Simulation summary

[BEEF-vdW] alpha-molybdenum diboride, N_B center, on 1 of 16 sublattice sites: density of states within about 0.4 eV of the Fermi level = 0.450 states/eV per atom